Computed values

EtSH adsorbed on bare GaSb(110), coverage 0.63 per nm², intact by r2SCAN+rVV10 => surface preparation energy (distortion to the adsorption geometry) 0.14 eV, adsorbate preparation energy 0.01 eV, interaction term of the adsorption energy, with adsorbate and surface in their deformed geometries -1.13 eV, nonlocal dispersion contribution to the adsorption energy -0.26 eV
α-cristobalite SiO2(101) with 4.9 single silanols per nm², reaction O-InMe2* + H2O2 → O-InMe(OMe)* + H2O (oxidant's insertion; following O-H* + InMe3 → O-InMe2* + CH4; the grafted In is bonded to one O and one OH of the surface), 1.63 nm² cell by HSE06-D3(BJ)//r2SCAN+rVV10 => calculated electronic gap of the thin slab model with its surface states prior to the reaction step 5.89 eV, slab HOMO energy vs. vacuum before reaction -7.14 eV, slab LUMO energy relative to vacuum before the reaction step -1.25 eV
monoclinic zirconium dioxide, pair made of interstitial hydrogen and substitutional chlorine on the oxygen site, charge state -1, 3-fold coordinated O site, C1 symmetry by HSE06 at r2SCAN's lattice => smallest bond length r(H–Zr) at the defect centre (72-site cell, one-point Brillouin-zone sampling) 1.944 angstrom
Ta diffusion along the (202̄1)[12̄10] symmetric tilt grain boundary in hcp Ru by r²SCAN (remark: this method missed its lab check) => energy of the segregated solute minus that at its most stable site in bulk Ru -0.53 eV
amorphous Si₂N₂O with surface concentrations [NH₂] = 1.7 nm⁻², [OH] = 3.4 nm⁻² and [NH] = 3.4 nm⁻², etch step (*NH)2(*O)Si(OH) + H2O(g) → (*NH)2Si(OH)2 + *OH (H2O breaking the Si-O back bond), at the Si atom initially bonded to two O (1.62, 1.66 Å) and two N (1.70, 1.73 Å), 1.66 Å bond cleaved, 1.18 nm² surface cell by r2SCAN+rVV10 (remark: not checked against measurements; one patch of a glass that a learned potential made; one site of one small amorphous model; the surface is metastable, as it has a lower form) => reactant adsorption energy (negative if bound) -0.74 eV
rhombohedral bismuth telluride in #166, interstitial silver by HSE06 => shortest Ag–Te bond length, q = +1 2.95 angstrom
β-Si₃N₄(101̄0) slab carrying 4.5 NH₂ and 4.5 NH per square nanometer, recoil ejection of N from the surface, individual trajectory of nitrogen recoiling perpendicularly outward from 2.70 Å below the slab's highest atom, initial kinetic energy 17.59 eV, 3 N–Si bonds to the surface, 0 K, 1.32 nm² cell by r2SCAN molecular dynamics => change in potential energy ΔU at t = 3.53 fs 1.99 eV, change in potential energy ΔU at t = 7.42 fs 5.86 eV, change in potential energy ΔU at t = 11.32 fs 9.64 eV, change in potential energy ΔU at t = 17.73 fs 11.46 eV, change in potential energy ΔU at t = 26.86 fs 12.03 eV, change in potential energy ΔU at t = 37.25 fs 12.85 eV
one argon atom introduced into the amorphous Ta₄N₅ structure, in one cell, at the highest saddle of the easiest endless path, with nearby atoms Ta 2.48, Ta 2.49, N 2.59, Ta 2.62, N 2.65, N 2.71 Å away, without zero-point energy by PBEsol on rescaled r2SCAN geometries (remark: not checked against measurements; for H in metallic glasses such barriers are mostly above the measured ones; a learned potential made the glass) => activation energy for permeation per atom, referenced to gaseous Ar 7.18 eV, Ea,diff 4.10 eV
amorphous ternary oxide containing gallium and zinc in a mole ratio of 1 to 2, metal with a share of the trapped electrons at interstitial H (charge -1; with two electrons trapped on metals) by r²SCAN (remark: such values missed their lab check; a learned potential made the glass; some sites may ionize in a larger cell; most sites include a lasting rearrangement of the glass; most sites are probably less stable than at charge +1) => average absolute value of e²qQ/h (C_Q) for ⁶⁷Zn at 38 such sites occupied by zinc 25.8 MHz, smallest absolute ⁶⁷Zn quadrupole coupling constant C_Q among 38 sites occupied by Zn 13.3 MHz, greatest magnitude of C_Q = e²qQ/h for ⁶⁷Zn among 38 sites where the species is Zn 47.6 MHz, 1σ dispersion in the magnitude of C_Q (e²qQ/h) for ⁶⁷Zn over 38 zinc sites 9.0 MHz, mean ⁶⁷Zn abs(C_Q), 7 sites bonded to 2 O 41.5 MHz, mean ⁶⁷Zn abs(C_Q), 30 sites bonded to 3 O 22.5 MHz
SF6 adsorbed on bare hexagonal La2O3(0001), coverage 0.83 per nm², intact by RPBE-D3//r2SCAN+rVV10 (remark: not checked against measurements; at best metastable, as a reacted form is lower in r2SCAN+rVV10) => adsorption energy E_ads (negative = exothermic) -0.20 eV
gaseous Zr(GeH3)(NMe2)3, name: tris(dimethylamido)(germyl)zirconium by ωB97M-V//ωB97X-D3(BJ) => contribution of germanium 4p atomic orbitals to the molecular orbital that loses an electron on vertical ionization 57 %, contribution of zirconium 4d atomic orbitals to the molecular orbital that loses an electron on vertical ionization 13 %, contribution of hydrogen 1s atomic orbitals to the molecular orbital that loses an electron on vertical ionization 12 %, contribution of germanium 4s atomic orbitals to the molecular orbital that loses an electron on vertical ionization 5 %, contribution of zirconium 5s atomic orbitals to the molecular orbital that loses an electron on vertical ionization 5 %, fraction of the vertically ionized orbital outside the occupied free-atom shells 4 %
AlN(101̄0) with NH₂ and H coadsorbed one per site on all first-layer Al and N atoms respectively, band of the Hf-N stretch of N bonded to two C and Hf (mixed with the rock of CH3 bonded to N; rock of CH3 bonded to C; one mode per cell) at the reacting site after the step N-H* + Hf(NEtMe)4 → N-Hf(NEtMe)3* + HNEtMe, in-plane cell area of 0.9 nm² by PBEsol (remark: the product may have lower forms) => bond length averaged over the stretching bonds 2.095 angstrom